## orthorhombic barium titanium oxide, [010] axis strained uniaxially by +3%
r²SCAN results
mean electron mass: 0.90 m_e
measured: unstrained BaTiO3 (phase not stated): electron mass 10 m_e (smallest effective mass, slightly oxygen-deficient)

## ordered Ga₀.₈Al₀.₂N (I4̄, no. 82)
GGA-PBE results
mean electron mass: 0.20 m_e

## Hg₂PbS₂Se (I4̄m2, no. 119)
GGA-PBE results
mean electron mass: 0.30 m_e

## MgZn6O7 (C2/m), -1.2% uniaxial strain along [010]
GGA-PBEsol results
mean electron mass: 0.20 m_e

## ordered Ba₀.₅Ca₀.₅SnO₃ (Amm2, no. 38)
GGA-PBEsol results
mean electron mass: 0.20 m_e

## ζ-niobia, [010] axis strained uniaxially by -1.6%
GGA-PBEsol results
mean electron mass: 1.19 m_e
measured: Nb2O5 (α): electron mass 4 m_e (oxygen-deficient, n-type, Seebeck effect)

## Sr3Ti2SnO9 (P4/mmm), +2.4% uniaxial strain along [100], other dimensions held
GGA-PBEsol results
mean electron mass: 0.63 m_e

## LiAgTa₂O₆ (R32, no. 155), under biaxial strain of +3% in the (0001) plane
GGA-PBEsol results
remark: doubtful
mean electron mass: 0.58 m_e